When Ir on Ti's site in amorphous Ti42C17N41 (mean over sites) is calculated with PBEsol on r²SCAN geometries (remark: not checked against measurements; a learned potential made the glass; sites were chosen for an easy hop of the host's atom), the energy barrier for hopping into an adjacent Ti vacancy is 1.11 eV.
When the reaction Si-N + H2S → Si-SH + H-N of one molecule with one Si-N bond in amorphous phase of Si3N4 (at one 1.78 Å bond picked for a low transition state, with the attacked Si bonded to 4 N, and the leaving N to 3 Si at angles of 108° and 112° to the bond) is calculated with PBE0-D3(BJ) on r²SCAN+rVV10 geometries (remark: the same calculation in r2SCAN+rVV10 missed its lab check on reaction energies; a learned potential made the glass; other bonds change too; the molecule splits at another bond first; the attacked bond doesn't fully break), the energy of reaction from the separated gas molecule and glass, negative when energetically favored is 1.77 eV.
When Ti at the Σ5 (310)[001] symmetric tilt grain boundary in fcc Rh (most stable site, one solute atom per 0.91 nm²) is calculated with r²SCAN, the d_min(Ti-Rh) at the Ti solute is 2.59 Å, the Q_Bader(Ti solute) is 1.56 e and the Voronoi volume of the Ti solute is 13.6 Å³.
When the reaction O-H* + Ru(EtCp)2 → O-Ru(EtCp)* + EtCpH (Ru(EtCp)2 = bis(ethylcyclopentadienyl)ruthenium) at a full inhibitor layer of bis(dimethylamino)dimethylsilane (bound by SiMe2(NMe2)2 + 2 H* → SiC4H13N* + C2H7N; 2.0 per nm²), less one molecule per cell, on a-WO3 with 4.1 OH/nm² (W native oxide model) (1.46 nm² cell) is calculated with rev-vdW-DF2//r²SCAN+rVV10 (remark: not checked against measurements; one patch of a glass that a learned potential made), the reaction energy before product desorption, relative to the separated reactants is 0.78 eV and the overall energy change of reaction from isolated reactants to isolated products is 0.94 eV.
We ran PBEsol on rescaled r²SCAN geometries on a free-standing (111) slab, 1.86 nm thick, of cubic Cu in Fm-3m (9 atomic layers, with 9 N atoms/nm² adsorbed in an ordered layer on the top face, 300 K, current along [1-21]) (remark: not checked against measurements) and found that its ballistic conductance divided by width (Gb/W) is 21.3 G₀/nm, its ballistic conductance per unit cross-sectional area is 0.890 ×10¹⁵ S/m², its Sharvin conductance per unit area relative to the bulk value is 0.783, its fraction of bulk conductivity at the same constant scattering time is 0.557 and its ballistic conductance relative to the clean film along the same crystal direction is 0.801.
When Si–O bond cleavage in SiF3-OSiF3 (a cluster model of SiO2) by HF in aqueous solution (3 further explicit waters, etchant at 1 mol/L, associative path) is calculated with ωB97M-V/C-PCM//B3LYP-D4 (remark: this method missed its lab check), the activation free energy at 25 °C (largest rise from the reactants or any earlier minimum) is 29.0 kJ mol⁻¹ and the lg(k/s⁻¹) per bond from Eyring theory at 25 °C and c(etchant) = 1 mol/L is 7.7.
We ran r²SCAN ΔSCF on r²SCAN+rVV10 geometries on a C atom (bonded to 3 H and C; one of 2 alike) of intact adsorbed Ru(EtCp)2 on clean Ru(0001) surface (coverage 0.99 per nm²) (remark: not checked against measurements; at best metastable, as a reacted form is lower) and found that its core-level C 1s binding-energy shift (relative to C bonded to 3 H and C in gaseous Ru(EtCp)2, after adding the adsorbate-free surface's work function) is -0.25 eV, its initial-state part of the C 1s shift (relative to C bonded to 3 H and C in gaseous Ru(EtCp)2, after adding the adsorbate-free surface's work function) is 1.46 eV and its final-state (screening) part of the C 1s shift (relative to C bonded to 3 H and C in gaseous Ru(EtCp)2, after adding the adsorbate-free surface's work function) is -1.71 eV.
We ran transition-state theory on optB88-vdW//r²SCAN+rVV10 on the reaction Mo(NtBu)2(NMe2)2 → Mo(NtBu)2(NMe2)* + NMe2* (Mo(NtBu)2(NMe2)2 = bis(tert-butylimido)bis(dimethylamido)molybdenum) at a full inhibitor layer of 3-hexyne (bound by hexyne → C6H9* + ½ H2; 3.3 per nm²), less one molecule per cell, on bare Mo(110) (1.54 nm² cell, gas at 10 Pa) (remark: not checked against measurements; a product has no bond to the surface, and might desorb; from a constrained structure, not a true saddle; with estimated vibrations) and found that its log10 of the rate constant of the reverse reaction in s⁻¹ at 250 °C is -10.1.
We ran r²SCAN+rVV10 on InMe3 adsorbed on α-cristobalite SiO2(101) with 2.4 OSiMe3 and 2.4 OH per nm² (coverage 0.61 per nm², intact) (remark: not checked against measurements; distant slab atoms move, so it may depend on the cell's size; one of several forms of this termination) and found that its energy of adsorption, negative when adsorption is favorable is -0.72 eV.
When the unimolecular decomposition of the free BeO cation to O + Be⁺ is calculated with ωB97M-V//ωB97X-D3(BJ) (remark: not checked against measurements), the dissociation energy D_0 is 3.76 eV.
We ran HSE06 on r²SCAN geometries on Ti_Ga at an a-type edge threading dislocation in hexagonal GaN in P63mc (Burgers vector 1/3⟨11-20⟩, line along [0001], glide plane (1-100), core structure: 5/7 ring, one defect per 10.4 Å of line) (remark: the same calculation in r2SCAN missed its lab check in Si; the core shifts or is rebuilt, so it depends on the defects' spacing) and found that its binding energy to the dislocation (positive = attractive) at a Fermi level 1.6 eV above the VBM is 0.27 eV and its binding energy to the dislocation (positive = attractive) at a Fermi level 2.8 eV above the VBM is 1.91 eV.
When the polar Pca2₁ phase of ZrO2 with 3.12 cat.% La and F on 1.56% of anion sites (stress-free, one quasi-random Zr31LaO63F cell, uniform polarization reversal with oxygen crossing the cation planes, through Pbcm) is calculated with PBEsol (remark: not checked against measurements), the energy barrier for polarization reversal is 132.0 meV per formula unit, the reaction energy of polarization switching, E_final − E_initial, without dopant rearrangement is -0.1 meV per formula unit and the switched charge density along c divided by two (Ps) is 65.8 μC cm⁻².
We ran RPBE on r²SCAN geometries on Co diffusion via vacancies in cubic TiN in Fm-3m (on Ti's site, paired with a vacancy of Ti, rich limits set by the pure elements or spontaneous vacancies, ignoring other compounds) (remark: the same calculation in r2SCAN missed its lab check; diffusion in real samples may be far faster) and found that its diffusion activation energy at the equilibrium vacancy concentration under Ti-rich conditions is 4.48 eV and its diffusion activation energy at the equilibrium vacancy concentration under N-rich conditions is 2.72 eV.
We ran r²SCAN+rVV10//rev-vdW-DF2 on COH adsorbed on the Pt (111) facet (remark: the same calculation in rev-vdW-DF2 missed its lab check) and found that its formation energy relative to CH4(g), H2O(g) and H2(g) is 0.83 eV.
When the gas-phase dissociation AsH(OH)⁺ → AsH⁺ + OH is calculated with ωB97M-V//ωB97X-D3(BJ) (remark: not checked against measurements), the dissociation energy D_0 is 4.44 eV.
When a regular Si-Si bond with added NH near the interface of nitrided SiO2 on Si(001) (1.2 Å into the Si from interface 1) is calculated with HSE06 (remark: one site in one model), the total spin moment in charge state -1 is 1 Bohr magnetons and the Hirshfeld spin population of the most spin-polarized atom, Si, charge state -1 is 0.40 Bohr magnetons.